Simulation summary

At the r²SCAN+rVV10 level, an isolated slab with 12 metal-atom layers built from bulk ferroelectric Pca21 HfO$_2$ in the (001) orientation (polar axis c, with 1 × (OH⁻ added on the positive face and H⁺ added on the negative face) per 26 Å² cell) (remark: not checked against measurements) shows a surface energy (mean of both faces, relative to the crystal and free H2O at 0 K) of 1.57 J m⁻², a formation energy relative to monoclinic P21/c bulk and gas-phase H$_2$O at 0 K of 259.4 meV per cation and a total energy of the corresponding bulk phase relative to the bulk m-phase (P21/c) of 44.8 meV per cation.

At the PBEsol on r²SCAN+rVV10 geometries level, an unsupported 6-cation-layer Hf$_{0.5}$Zr$_{0.5}$O$_2$ (110) slab cleaved from the tetragonal P42/nmc phase (indexed on a 3.6 × 3.6 × 5.2 Å cell, Hf and Zr in alternate planes, with 1 NH3 taken up on each face per 26 Å² cell) (remark: not checked against measurements; it may have no barrier to the lower form; only metastable) shows a surface energy (mean of both faces, relative to the crystal and free NH3 at 0 K) of 1.11 J m⁻², a formation energy relative to monoclinic P21/c bulk and gas-phase NH$_3$ at 0 K of 410.0 meV per cation and a ΔE per adsorbed NH$_3$ with respect to the clean film (negative when adsorption is favored) of -1.228 eV.

At the HSE06 on r²SCAN+rVV10 geometries level, an isolated slab with 6 metal-atom layers built from bulk ferroelectric Pca21 ZrO$_2$ in the (010) orientation (polar axis c, with 1 × (O replaced by 2 F) on each face per 27 Å² cell) (remark: not checked against measurements) shows a surface energy (mean of both faces, relative to the crystal and free HF and H2O at 0 K) of 0.29 J m⁻², an excess energy over the bulk monoclinic (P21/c) polymorph and free HF and H$_2$O molecules at 0 K of 144.6 meV per cation, a total energy of the corresponding bulk phase relative to the bulk m-phase (P21/c) of 62.7 meV per cation, a ΔE$_{rxn}$ per O exchanged for 2 F (clean-slab reference, HF consumed, H$_2$O formed, negative if favored) of -2.429 eV, an absolute value of the vacuum-level discontinuity across the film of 0.00 eV and a ΔIP vs. bare film (bulk VBM reference, mean of both surfaces) of 1.29 eV.